DFT results

Compound	Symmetry	Case	Theory	Result
Tl5Ag4Te4	I4/m	-	r²SCAN+rVV10	density 8.86 g/cc; energy relative to the most stable decomposition products 39 meV/atom; cohesive energy of the solid 2.86 eV per atom; DOS at the Fermi level 0.15 per eV per atom
LiSrYS<sub>3</sub>	C2/m, monoclinic	-	r2SCAN	density 3.43 g/cc; energy relative to the most stable decomposition products 1 meV/atom; cohesive energy of the solid 4.96 eV per atom
Y<sub>3</sub>HgSe<sub>2</sub>	P-3m1, trigonal	-	r²SCAN+rVV10	density 6.92 g/cc; energy relative to the most stable decomposition products 22 meV/atom; cohesive energy of the solid 4.77 eV per atom; DOS at the Fermi level 0.41 per eV per atom
MgAlSi	Pnma, orthorhombic	-	r2SCAN	density 2.52 g/cc; energy relative to the most stable decomposition products 77 meV/atom; cohesive energy of the solid 3.35 eV per atom; DOS at the Fermi level 0.24 per eV per atom
Ti<sub>32</sub>BN<sub>40</sub>	P1, triclinic	spin-unpolarized	r2SCAN	density 4.75 g/cc; cohesive energy of the solid 6.48 eV per atom; DOS at the Fermi level 0.226 per eV per atom
Nb<sub>2</sub>WB<sub>2</sub>	P4/mbm, tetragonal	-	r2SCAN	density 10.60 g/cc; energy relative to the most stable decomposition products -6 meV/atom; cohesive energy of the solid 7.33 eV per atom; DOS at the Fermi level 0.25 per eV per atom
Hf2Pb	I4/mmm	no spin	r²SCAN+rVV10	density 13.78 g/cc; cohesive energy of the solid 5.58 eV per atom; DOS at the Fermi level 0.802 per eV per atom
Li<sub>2</sub>MgZrO<sub>4</sub>	I-4m2, tetragonal	-	r²SCAN+rVV10	density 4.09 g/cc; energy relative to the most stable decomposition products 15 meV/atom; cohesive energy of the solid 5.79 eV per atom